Computed values

Within LDA, Co3PtNi2 in #12 is found to have a net magnetization of 1.11 Bohr magnetons per atom. Neutral Ge_Te (next to 1 Ag, 2 Ge and 3 La) in LaAgGeTe3 in #11 (24-atom cell) was studied in DD-RSH-CAM, where its calculated maximum bandgap in the neighbourhood of the Fermi energy equals 0.530 eV and its calculated energy gap between occupied and unoccupied states equals 0.228 eV. Within r2SCAN, Al2Te3 in #9 is found to have an average volume per atom of 32.5 A^3/atom. Neutral V_Si (site 3 of 5) in Si4C in #44 (30-atom cell) was studied in LDA, where its electronic density of states near the Fermi level (within about 0.4 eV) equals 0.092 states/eV per atom. Within HISS+SOC, Rb_Cs in Cs2PtSSe in #44 (6.25% Rb) is found to have a calculated maximum bandgap in the neighbourhood of the Fermi energy of 2.664 eV and a calculated energy gap between occupied and unoccupied states of 2.664 eV. Within HSE06, Ge3Pb5 in #42 (remark: doubtful: it includes the strain energy of another functional's geometry) is found to have a formation energy from the elements of 0.27 eV per atom. MnFeCo3NiPd2 in #12 was studied in MACE-MPA-0 (machine-learned potential), where its bulk modulus K equals 169 GPa. Within AM05, Cr2NiB2 in #127 is found to have an electronic density of states near the Fermi level (within about 0.4 eV) of 0.733 states/eV per atom. A neutral N vacancy (site 1 of 2) in Al4N3P in Cmc21 (48-atom cell) was studied in PBEsol, where its total spin magnetic moment of the cell equals 1 μB and its largest atomic spin magnetic moment equals 0.051 μB. Within PET-OMat-S (machine-learned potential), ThCr2Si2-type BaRu2As2 in #139 is found to have an average volume per atom of 22.0 A^3/atom. Within r2SCAN, neutral Ga_i in BaAuZn2Ga in #107 (25-atom cell, from the pure elements) is found to have an E_form of 1.00 eV. K2TlPO4 in Imm2 was studied in PBEsol, where its formation energy from the elements equals -2.00 eV per atom. The (010) surface of Sc2RuGeSi in C2/m (8.1 Å film) was studied in PET-OMat-S (machine-learned potential), where its E_surf equals 1.75 J m⁻². Neutral V_Cs in Cs2FeNiC6N6 in #225 (32-atom cell) was studied in r2SCAN, where its average displacement of first-nearest-neighbor atoms away from the defect site equals 0.013 Å and its largest displacement of a host atom equals 0.050 Å. Within CHGNet 0.3.0 (machine-learned potential), LiSnS2 in #166 is found to have an average volume per atom of 20.1 A^3/atom. A (101)-oriented surface of La5PtZn4 in #123 (14.5 Å film) was studied in r2SCAN+SOC, where its vacuum work function equals 3.08 eV. Zn_Si (site 1 of 2) in keatite (SiO2) in #96 (1 in 12) was studied in N12, where its calculated maximum bandgap in the neighbourhood of the Fermi energy equals 5.132 eV and its calculated energy gap between occupied and unoccupied states equals 0.416 eV. As measured, undoped SiO2 (quartz, P3121) has a band gap of 9.0 eV (approximate). A (100)-oriented surface of Tl2MnSnTe4 in #121 (12.6 Å film) was studied in PBEsol (remark: not the ground state), where its electron affinity (EA) equals 4.60 eV. An atomically thin sheet of Li2PdI6 in #162 (1 layer) was studied in HSE06+D3, where its cleavage energy equals 0.13 J m⁻². Within r2SCAN, Mn8Co in #139 (remark: not the ground state; doubtful; without LO-TO splitting) is found to have a maximum zone-center phonon frequency (no LO-TO splitting) of 281 cm-1. Cd substituting for Tl in Li2TlI3 in P-4m2 (1 in 4) was studied in PBEsol, where its substitution energy E_sub equals 1.59 eV. A (110) film of MnFeAl2 (about 8 Å thick, with Ru for the outermost Fe) was studied in r2SCAN (remark: doubtful), where its vacuum work function equals 4.49 eV. Within PBEsol, Ga4AlSb5 in #119 (remark: without LO-TO splitting) is found to have a maximum zone-center phonon frequency (no LO-TO splitting) of 329 cm-1. A (100)-oriented surface of Ga5P3Sb2 in #44 (8.1 Å film) was studied in MS-B86bl, where its valence band maximum below the vacuum level equals 4.99 eV. Within MACE-MPA-0+D3(BJ) (machine-learned potential), NaCeSe2 in #166 is found to have an average volume per atom of 26.3 A^3/atom. Within HSE06, Ti substituting for Zr in SrLa2ZrO6 in R3 (1 in 4) is found to have a calculated maximum bandgap in the neighbourhood of the Fermi energy of 5.300 eV and a calculated energy gap between occupied and unoccupied states of 5.300 eV. Within B1WC, Cu2ZnGeTe4 in #121 (remark: doubtful) is found to have a calculated maximum bandgap in the neighbourhood of the Fermi energy of 0.452 eV and a calculated energy gap between occupied and unoccupied states of 0.452 eV. BaAg10Zn2 in #2 was studied in MVS, where its electronic density of states near the Fermi level (within about 0.4 eV) equals 0.328 states/eV per atom. Neutral V_Sb (next to 4 Ga) in Ga2Al3Sb5 in #119 (30-atom cell) was studied in r2SCAN, where its average displacement of first-nearest-neighbor atoms away from the defect site equals -0.250 Å and its largest displacement of a host atom equals 1.148 Å. Neutral Mg_Zn (site 3 of 3) in MgZnSe2 in #8 (24-atom cell) was studied in HSE06, where its calculated maximum bandgap in the neighbourhood of the Fermi energy equals 3.047 eV and its calculated energy gap between occupied and unoccupied states equals 3.047 eV. Within PBEsol, a (100)-oriented surface of HgZn2S3 in #44 (3.9 Å film) is found to have a valence band maximum below the vacuum level of 5.89 eV. Within HSE12s, PbGe5Se6 in #189 is found to have a calculated energy gap of 0.00 eV.